Simulation summary

formula & symmetry & functional & remark & result \\
\hline
tetragonal InIr$_{4}$MgSc$_{2}$ & P4/mmm, #123 & DFT-r2SCAN & - & plasma energy ħω_p 5.23 eV; rms electron group velocity at E$_{F}$ 7.27 ×10⁵ m/s; ρ·λ 13.8 ×10⁻¹⁶ Ω m²; min. plasma freq. 5.19 eV; maximum plasma frequency 5.25 eV; electrical resistivity times electron mean free path (ρ·λ) for transport along the best axis 13.7 ×10⁻¹⁶ Ω m² \\
Y2NI3 & C2/m & r²SCAN+rVV10 & - & electric field gradient V$_{zz}$ at N 2.17 ×10²¹ V/m²; electric field gradient asymmetry η at the nitrogen nucleus 0.18; N NQCC (absolute value) 1.07 MHz; highest-frequency N NQR line 0.851 MHz \\
hexagonal Ga$_{2}$Pd$_{4}$ScY & P$\bar{6}$m2, #187 & DFT-r2SCAN & - & wavelength at the reflectance minimum 530 nm; R$_{min}$ at the reflectivity dip 34 % \\
HfPd2Cu & P4/mmm & DFT-r2SCAN & - & mean interband ε″ (800–2500 nm) 17 \\
orthorhombic CdF$_{6}$GaRb & Imma, #74 & DFT-r2SCAN & - & electron m* (∥ a) 0.53 m_0; electron mass parallel to the c-axis 0.59 m_0; effective mass of electrons along the crystallographic b axis 0.61 m_0 \\
monoclinic C$_{10}$H$_{16}$O$_{3}$ & P2$_{1}$, #4 & r²SCAN + SOC & - & spin splitting of the valence band 0.00 meV; energy separation of the spin-split conduction bands 0.00 meV \\
tetragonal AgLa$_{2}$Pt$_{4}$Sb$_{3}$ & P$\bar{4}$m2, #115 & DFT-r2SCAN & - & total DOS at the Fermi energy calculated with SOC 0.38 per eV per atom \\
rhombohedral SSn$_{4}$Te$_{3}$ & R$\bar{3}$m, #166 & r²SCAN+rVV10 & - & imaginary part of the interband dielectric function at 3 eV 17; imaginary part of the interband dielectric function at 5 eV 2.9 \\
tetragonal Ni$_{4}$Zn$_{8}$Zr & I4/mmm, #139 & DFT-r2SCAN & - & abs. cross section per particle volume (small sphere in water, 400–700 nm) 17 μm²/μm³; abs. cross section per particle volume (small sphere in water, 700–1350 nm) 5.1 μm²/μm³ \\
orthorhombic BaBi$_{2}$Pt & Cmcm, #63 & r²SCAN+rVV10 & - & n(Bi 6p) per atom summed over filled states 3.7; centroid of the occupied Bi 6p PDOS (E$_{F}$ = 0) -2.96 eV \\
Pd2Au3Sn2 & C2/m & DFT-r2SCAN & - & real dielectric function ε$_{1}$(633 nm) -10; absorptive part ε$_{2}$ of the complex permittivity for 633 nm light 18 \\
hexagonal CsGdS$_{2}$ & P6$_{3}$/mmc, #194 & r²SCAN+rVV10 & - & largest sphere-integrated spin magnetic moment 6.97 μB; energy of the lowest competing magnetic order relative to the lowest altermagnetic order -2.1 meV per magnetic atom \\
monoclinic BaGeO$_{4}$Sr & P2$_{1}$/m, #11 & DFT-r2SCAN & - & electric field gradient V$_{zz}$ at Ba -9.41 ×10²¹ V/m²; electric field gradient asymmetry η at the barium nucleus 0.32; Ba NQCC (absolute value) 53.7 MHz; highest-frequency Ba NQR line 27.3 MHz; electric field gradient V$_{zz}$ at Sr -6.33 ×10²¹ V/m²; electric field gradient asymmetry η at the strontium nucleus 0.39 \\
Ni2ZnAl2 & P4/mbm & DFT-r2SCAN & - & imaginary part of the interband dielectric function at 3 eV 12; imaginary part of the interband dielectric function at 5 eV 9.1 \\
rhombohedral Cl$_{6}$CsTl$_{2}$Tm & R3, #146 & r²SCAN+rVV10 & 4f levels left out & ΔE$_{hull}$ 55 meV/atom; density ρ 4.57 g/cm^3; formation enthalpy with spin-orbit coupling -1.999 eV per atom \\
rhombohedral BaMnO$_{24}$Sr$_{7}$Ti$_{7}$ & R3m, #160 & r²SCAN+U & - & average volume per atom 11.9 Å³/atom \\